Calculated properties

a shorted capacitor of wurtzite Al0.67Sc0.33N (0001) between Ti-ended TiN(111) electrodes, 8 cation planes thick, ordered alloy with zigzag chains of the rarer cation, at +2% biaxial strain, rock-salt TiN strained to fit the film, abrupt single-domain model, at the interface that the polarization points toward by r²SCAN+rVV10 (remark: not checked against measurements) → number of contacts per unit area between film Sc and electrode Ti atoms 24.3 per nm², shortest contact distance between film Sc and electrode Ti atoms 2.77 angstrom, mean interfacial bond length between film Sc and electrode Ti 3.71 angstrom, number of contacts per unit area between film Al and electrode Ti atoms 20.9 per nm², shortest contact distance between film Al and electrode Ti atoms 2.98 angstrom, mean interfacial bond length between film Al and electrode Ti 3.00 angstrom
a shorted capacitor of wurtzite Al0.75Sc0.25N (0001) between B-ended TiB2(0001) electrodes, 8 cation planes thick, ordered alloy with zigzag chains of the rarer cation, AlB2-type TiB2 strained to fit the film, abrupt single-domain model, at the interface that the polarization points away from by r²SCAN+rVV10 (remark: not checked against measurements; the electrode is strained by up to 6.8%) → number of contacts per unit area between film Sc and electrode Ti atoms 2.8 per nm², shortest contact distance between film Sc and electrode Ti atoms 3.46 angstrom, mean interfacial bond length between film Sc and electrode Ti 3.46 angstrom
shorted capacitor of wurtzite Al0.67Sc0.33N (0001) on Pt(111) and under Ti-ended TiN(111), 8 cation planes thick, ordered alloy with zigzag chains of the rarer cation, fcc Pt and rock-salt TiN strained to fit the film, abrupt single-domain model, polarized toward the top interface, at the interface that the polarization points toward by r²SCAN+rVV10 (remark: not checked against measurements; the top electrode is strained by up to 5.6%) → number of contacts per unit area between film Sc and electrode Ti atoms 25.3 per nm², shortest contact distance between film Sc and electrode Ti atoms 2.79 angstrom, mean interfacial bond length between film Sc and electrode Ti 3.69 angstrom, number of contacts per unit area between film Al and electrode Ti atoms 21.7 per nm², shortest contact distance between film Al and electrode Ti atoms 2.99 angstrom, mean interfacial bond length between film Al and electrode Ti 3.01 angstrom